{"compound": "substitutional nitrogen (N_O) near the interface in an amorphous HfO2-on-InGa3Zn2O8 stack, both layers amorphous", "system": "d = 1.1 Å from interface 1 into a-HfO2, local coordination 3 × Hf", "method": "HSE06", "remark": "one site in one model; a metastable level; this method missed its lab check", "thermodynamic transition level ε(0/-1) relative to the valence band maximum of amorphous InGa3Zn2O8 [eV]": 2.12, "CTL (0/-1) depth below the a-InGa3Zn2O8 CBM [eV]": 0.75, "thermodynamic transition level ε(0/-1) relative to the valence band maximum of amorphous HfO2 [eV]": 1.56, "CTL (0/-1) depth below the a-HfO2 CBM [eV]": 3.99}
{"compound": "C_O-H complex near the a-Al2O3/a-InGa3Zn2O8 interface", "system": "1.8 angstroms inside the InGa3Zn2O8 (amorphous) from interface 1", "method": "HSE06", "remark": "one site in one model; a metastable level; the glass itself may hold the carrier; the passivant doesn't stay bonded at the defect; includes a wider rearrangement of the stack; an unsure charge correction; its depth differs with its charge; this method missed its lab check", "thermodynamic transition level ε(+4/+3) relative to the valence band maximum of amorphous InGa3Zn2O8 [eV]": 2.19}